trigonal Co-Au-Ag-Sn compound CoAuAgSn2 [P3m1], (11-20)-oriented surface, t_film = 4.3 Å by HSE (remark: doubtful: it includes the strain energy of another functional's geometry) → specific surface energy 0.31 J m⁻²
cubic iron rhodium boride (Fe2Rh6B) [Fm-3m], (111)-oriented surface, t_film = 4.5 Å by GGA-PBEsol → specific surface energy 2.35 J m⁻²
cubic cobalt nickel zinc germanide (CoNiZnGe) [F-43m], (110)-oriented surface, t_film = 8.1 Å by MACE-MPA-0 (machine-learned potential) → specific surface energy 1.03 J m⁻²
tetragonal Mg-Ti-Ni compound Mg3TiNi4 [P4/mmm], (110)-oriented surface, t_film = 6.3 Å by HISS (remark: doubtful: it includes the strain energy of another functional's geometry) → specific surface energy 1.50 J m⁻²
MgLaCuGa2 [I-4m2], (100) surface, 4.3 Å film by SG4 (remark: doubtful: it includes the strain energy of another functional's geometry) → specific surface energy 1.17 J m⁻²
tetragonal Hf-Fe-Pt compound Hf4FePt [P4/mcc], (101)-oriented surface, t_film = 6.3 Å by PET-OMat-S (machine-learned potential) → specific surface energy 1.76 J m⁻²
tetragonal yttrium platinum arsenide (YPt3As) [I4mm], (100)-oriented surface, t_film = 6.0 Å by r²SCAN+SOC → specific surface energy 1.52 J m⁻²
ScTe [P63/mmc], (11-20) surface, 10.2 Å film by HSE (remark: doubtful: it includes the strain energy of another functional's geometry) → specific surface energy 0.68 J m⁻²
rhombohedral sodium rhodium selenide (NaRhSe2) [R-3m], (11-20)-oriented surface, t_film = 3.8 Å by TM (remark: doubtful: it includes the strain energy of another functional's geometry) → specific surface energy 0.81 J m⁻²
orthorhombic hafnium titanium carbide (HfTi2C) [Cmmm], (100)-oriented surface, t_film = 11.4 Å by HSE (remark: doubtful: it includes the strain energy of another functional's geometry) → specific surface energy 1.94 J m⁻²
tetragonal Nb-Au-Ag compound NbAu4Ag [P4/mmm], (110)-oriented surface, t_film = 4.1 Å by r²SCAN+SOC (remark: doubtful: it includes the strain energy of another functional's geometry) → specific surface energy 1.33 J m⁻²
orthorhombic Mn-Ga compound Mn5Ga6 [Immm], (001)-oriented surface, t_film = 5.9 Å by MACE-MPA-0 (machine-learned potential) → specific surface energy 1.11 J m⁻²
monoclinic Cu-Al compound Cu8Al3 [C2/m], (100)-oriented surface, t_film = 4.0 Å by LDA (remark: doubtful: it includes the strain energy of another functional's geometry) → specific surface energy 2.02 J m⁻²
CaPtCuGa2 [I-4m2], (100) surface, 8.2 Å film by BEEF-vdW (remark: doubtful: it includes the strain energy of another functional's geometry) → specific surface energy 0.86 J m⁻²
Y3Se2 [R-3m], (11-20) surface, 3.9 Å film by PET-OMAD-S (machine-learned potential) → specific surface energy 1.04 J m⁻²
tetragonal Ba4SbBiO [I4mm], (100)-oriented surface, t_film = 5.2 Å by r²SCAN → specific surface energy 0.45 J m⁻²